Simulation summary

compound; symmetry; case; theory; work function [eV]
TaNi7P2(118) surface; I4/mmm; ISPIN = 1; r²SCAN; 5.0
V2WOs; Fm-3m; (311) surface; r²SCAN; 4.1
skutterudite RhAs3(100) surface; -; -; r2SCAN+rVV10; 5.1
Th2Cu2Tl; Cmmm; (111) surface; r²SCAN; 3.4
La3Sn(111) surface; Pm-3m; -; r2SCAN+rVV10; 3.2
MoCoB2(102) surface; Pnma; ISPIN = 1; r²SCAN; 4.0
ThTaC2; Pnma; (103) surface; r²SCAN; 3.0
La5Al9; R-3m; (0001) surface; r²SCAN; 2.8
Ta5Si3N(10-12) surface; P6_3/mcm; -; r²SCAN; 4.0
HfNbB3(170) surface; Cmcm; -; r²SCAN; 4.4
PrNiSi2(150) surface; Cmcm; ISPIN = 1; GGA-PBEsol; 4.0
Ti2Ta3B6(110) surface; Amm2; -; r²SCAN; 4.2